{"formula": "amorphous-phase InGaZnO₄", "case": "O atom (bonded to 1 In and 2 Ga; 3.85 Å from the defect) at interstitial H (charge -1; as a hydroxyl; nearest metals Ga at 2.7 Å, In at 2.8 Å, In at 2.8 Å, Zn at 2.9 Å and In at 2.9 Å)", "xc": "r²SCAN", "remark": "not checked against measurements; a learned potential made the glass; it may ionize in a larger cell; metals trap two of the electrons, and in HSE06 such forms are almost never as stable as charge +1; without the cell's charged background, about 0.2 eV higher per unit of positive charge; with the core hole its sign may differ", "initial-state oxygen 1s core-electron binding energy minus its mean value in the film without defects [eV]": 0.47, "initial-state contribution to the O 1s binding energy shift, referenced to the same atom with no defect present [eV]": 0.03}
{"formula": "amorphous-phase In₂O₃", "case": "O atom (bonded to 3 In; 3.06 Å from the defect) at an O vacancy (charge +2; the missing O was bonded to 3 In; nearest metals In at 2.5 Å, In at 2.9 Å, In at 3.2 Å, In at 3.6 Å and In at 3.8 Å)", "xc": "r²SCAN", "remark": "not checked against measurements; a learned potential made the glass; includes a lasting rearrangement of the glass; without the cell's charged background, about 0.2 eV higher per unit of positive charge; with the core hole its sign may differ", "initial-state oxygen 1s core-electron binding energy minus its mean value in the film without defects [eV]": -0.63, "initial-state contribution to the O 1s binding energy shift, referenced to the same atom with no defect present [eV]": -0.08}
{"formula": "a-SiO₂ on a-InGaZnO₄ (model 2)", "case": "model's only O atom bonded to two Zn and one Ga in the amorphous InGaZnO4 in a stack", "xc": "PBEsol on HSE06 geometries", "remark": "atoms' shifts narrowly missed their lab check; one small model of the interface", "O 1s initial-state CLS with respect to the average line position in the a-InGaZnO₄ interior [eV]": -0.41}
{"formula": "amorphous In-Ga-Zn-O (In:Ga:Zn = 1:1:2)", "case": "O atom (neighbours Zn at 1.90 Å (which has 4 O), Zn at 1.91 Å (4 O), Zn at 1.97 Å (4 O); 3.0 Å from the defect) at an O vacancy holding one H (charge -1; as H on metal; the missing O was bonded to 2 Ga and 1 Zn; nearest metals Ga at 1.6 Å, Zn at 2.0 Å, In at 3.0 Å, Zn at 3.2 Å and Zn at 3.4 Å)", "xc": "r²SCAN", "remark": "not checked against measurements; a learned potential made the glass; it may ionize in a larger cell; metals trap two of the electrons, and in HSE06 such forms are almost never as stable as charge +1; includes a lasting rearrangement of the glass; without the cell's charged background, about 0.2 eV higher per unit of positive charge; with the core hole its sign may differ", "initial-state oxygen 1s core-electron binding energy minus its mean value in the film without defects [eV]": -0.65, "initial-state contribution to the O 1s binding energy shift, referenced to the same atom with no defect present [eV]": -0.57}